DFT-HSE06 gives Ca₂ZnO₃ in Cc a calculated band gap of 4.1 eV.